Computed values

PdPtSi (#129) by SOGGA => DOS near E_F (about ±0.4 eV) 0.227 states/eV per atom
Sr3Pt4Ge2 (#12), substitutional Ba on the Sr site (12-fold site), 1 out of 9 by r²SCAN => DOS near E_F (about ±0.4 eV) 0.409 states/eV per atom
Si6C (#160) by HISS => DOS near E_F (about ±0.4 eV) 0.011 states/eV per atom
ScHf5Si4 (#83) by r2SCAN+SOC => DOS near E_F (about ±0.4 eV) 0.661 states/eV per atom
In2BiO5 (#15), substitutional N on the O site (next to 2 Bi and 2 In), 1 out of 20 by HSE (remark: doubtful: the average over energy may be far from the value at the Fermi level itself, and can even change the other way) => DOS near E_F (about ±0.4 eV) 0.116 states/eV per atom
PtPdNi2Ge4 (#6) by r²SCAN => DOS near E_F (about ±0.4 eV) 0.293 states/eV per atom
TaNbVWTe8 (#8) by r2SCAN+rVV10 => DOS near E_F (about ±0.4 eV) 0.399 states/eV per atom, spin polarization near the Fermi level -6.60 %, maximum site-projected spin moment 1.607 μB, energy of mixing ΔE_mix (reference states: TaNb2WTe8 and TaV2WTe8, both in space group Imm2) -3.216 meV/atom
Ba3Pd4Au4 (I-42m) by r²SCAN (remark: doubtful: the average over energy may be far from the value at the Fermi level itself, and can even change the other way) => DOS near E_F (about ±0.4 eV) 0.228 states/eV per atom
MoSn4S10 (#12) by r2SCAN+rVV10 => DOS near E_F (about ±0.4 eV) 0.197 states/eV per atom, spin polarization near the Fermi level 76.94 %, maximum site-projected spin moment 1.484 μB
Li2OsCl6 (R-3), Ni substituting for Li, 1 in 8 by r2SCAN+rVV10 => DOS near E_F (about ±0.4 eV) 0.289 states/eV per atom, spin polarization near the Fermi level -96.62 %, total magnetization of the cell 9 μB
D019 WIr3, substitutional Pt on the Ir site, 1 out of 18 by HSE => DOS near E_F (about ±0.4 eV) 0.452 states/eV per atom
FeNb2Te3S3 (#8) by r2SCAN+rVV10 => DOS near E_F (about ±0.4 eV) 0.314 states/eV per atom, spin polarization near the Fermi level -4.60 %, maximum site-projected spin moment 2.674 μB